Calculated properties

Formula, Symmetry, Case, Functional, Result
ordered Hf0.5Zr0.5N, Pmmn, -, LDA, D(E) averaged from about 0.2 eV below to about 0.2 eV above EF 0.272 states/eV per atom
PdNi4Cu4, I4/mmm, "(100) surface, 7.6 Å film", PBEsol+SOC, D(E) averaged from about 0.2 eV below to about 0.2 eV above EF 1.174 states/eV per atom; largest on-site spin moment 0.634 Bohr magnetons; maximum absolute local orbital moment 0.067 Bohr magnetons